Calculated properties

[PBEsol ΔSCF on r2SCAN+rVV10 geometries] a-Al2O3 with OH coverage of 7.2 nm⁻², C atom (bonded to 3 H and N; one of 8 alike) of intact adsorbed Zr(NMe2)4, coverage 0.45 × 10¹⁴ cm⁻² (remark: its lab check passed, but had no case like this; one small patch, and a learned potential made the glass; the surface is metastable, as it has a lower form; at best metastable, as a reacted form is lower): EB(C 1s) (adsorbate-free surface E_vac = 0, calibrated to one experimental line) = 290.41 eV
[HSE06 ΔSCF on r2SCAN+rVV10 geometries] hydroxylated anatase TiO2(001) surface (4.7 terminal OH/nm²), C atom (bonded to H and 2 C; one of 5 alike) of intact adsorbed aniline, coverage 0.78 × 10¹⁴ cm⁻² (remark: the real surface's full reconstruction is left out): EB(C 1s) (adsorbate-free surface E_vac = 0, calibrated to one experimental line) = 290.00 eV
[PBEsol ΔSCF on r2SCAN+rVV10 geometries] hydroxylated monoclinic HfO2(001), with 7.6 bridging OH per nm², C atom (in C5H5Mg; bonded to H, 2 C and Mg; one of 5 alike) of the adsorbed product of the step O-H* + MgCp2 → O-Mg(C5H5)* + CpH, coverage 0.95 per nm² (remark: its lab check passed, but had no case like this; the product may have lower forms): EB(C 1s) (adsorbate-free surface E_vac = 0, calibrated to one experimental line) = 288.90 eV
[r2SCAN ΔSCF on r2SCAN+rVV10 geometries] clean monoclinic ZrO2(-111) surface, C atom (bonded to H, 2 C and Co; one of 5 alike) of intact adsorbed CoCp(CO)2, coverage 0.75 × 10¹⁴ cm⁻² (remark: its lab check passed, but had no case like this; less sure, as electrons probably drifted into a level that the hole pulls down): EB(C 1s) (adsorbate-free surface E_vac = 0, calibrated to one experimental line) = 289.59 eV
[HSE06 ΔSCF on r2SCAN+rVV10 geometries] amorphous SiO2 with 2.1 OSiMe3 and 2.1 OH per nm², surface C atom (bonded to 3 H, and to C of the adsorbate; level with the adsorbate-free surface's top heavy atom) beside reacted CO (turned into C2H3O (with CH3 from the slab, on Si)), coverage 0.69 per nm² (remark: its lab check passed, but had no case like this; one small patch, and a learned potential made the glass; the surface is metastable, as it has a lower form; other products may be lower): EB(C 1s) (adsorbate-free surface E_vac = 0, calibrated to one experimental line) = 289.68 eV
[RPBE ΔSCF on r2SCAN+rVV10 geometries] bare W(110), C atom (in C5H7O2; bonded to H and 2 C, and to W of the surface) of the adsorbed product of the step Cu(acac)2 → Cu(acac)* + acac*, coverage 0.88 per nm² (remark: its lab check passed, but had no case like this; the product may have lower forms): C 1s core-level binding energy (CLBE, Fermi-level reference, aligned to one measured peak) = 284.19 eV
[HSE06 ΔSCF on r2SCAN+rVV10 geometries] hydroxyl-covered wurtzite-type ZnO(0001) bearing 5.6 bridge-bonded OH groups per square nanometer, C atom (in CHO2; bonded to H and 2 O) of the adsorbed product of the step OH* + HCOOH → O2CH* + H2O, coverage 0.92 × 10¹⁴ cm⁻² (remark: the slab has an unscreened polarization field; the slab's own field lowers the top's lines by roughly 0.2 eV against the substrate's; the product may have lower forms; less sure, as electrons probably drifted into a level that the hole pulls down): EB(C 1s) (adsorbate-free surface E_vac = 0, calibrated to one experimental line) = 292.22 eV
[PBEsol ΔSCF on r2SCAN+rVV10 geometries] H/Si0.5Ge0.5(100)-(2×1) with two H per dimer, one on each atom, C atom (in C4H9O; bonded to 3 H and C; one of 3 alike) of reacted tBuOH (split into C4H9O (on Si) and H (on Ge)), coverage 0.82 × 10¹⁴ cm⁻² (remark: one random arrangement of the alloy; other products may be lower): EB(C 1s) (adsorbate-free surface E_vac = 0, calibrated to one experimental line) = 289.47 eV